When the recoil ejection of MoCl from the surface of clean Mo(110) surface after addition of 1.2 Cl/nm² (outward-normal kick to the whole MoCl group incl. shared ligands, 10 Mo-Mo and 2 Cl-Mo bonds to the surface, Mo 1.92 Å below the highest atom, 0.84 nm² cell, 0 K, single trajectory at 9.083 eV recoil) is calculated with r²SCAN molecular dynamics, the surface-normal KE of MoCl at 15.28 fs is 7.99 eV, the surface-normal KE of MoCl at 31.53 fs is 6.38 eV, the surface-normal KE of MoCl at 46.52 fs is 5.06 eV, the surface-normal KE of MoCl at 66.53 fs is 3.87 eV, the surface-normal KE of MoCl at 90.99 fs is 2.68 eV and the surface-normal KE of MoCl at 116.7 fs is 1.75 eV.